First-principles data

Task: estimate the DD-RSH-CAM result for Mn_B in cubic BAs (remark: this method missed its lab check on levels).
Answer: 300 K emission peak width (FWHM) for capture of a CBM electron by the 0 charge state 0.23 eV